Q: What does r2SCAN give for the C11b WSi2(110) / 7 atomic planes of N-terminated rock-salt TaN(111) / C11b WSi2(110) junction (listed from the bottom up, matched at 3:7:3 surface cells, strained by up to 3.4%, each crystal's close-packed rows turned from the last one's by 19° then 19°) (remark: this method missed its lab check; an idealized interface; a lower structure may exist; a layer is distorted or partly rebuilt; counted to the lower form of the bare face)?
A: The work of adhesion (between the lower WSi2 and the TaN) is 1.78 J/m² and the work of adhesion (between the TaN and the upper WSi2) is 1.59 J/m².

Q: What does RPBE give for the Cu/ZrN/Cu trilayer of fcc Cu(111) and rock-salt ZrN(001), the ZrN being 4 atomic planes thick (listed from the bottom up, matched at 15:8:15 surface cells, strained by up to 1.7%, close-packed rows parallel, the two leads aligned) (remark: the same calculation in r2SCAN missed its lab check; an idealized interface)?
A: The work of adhesion (between the lower Cu and the ZrN) is 1.00 J/m².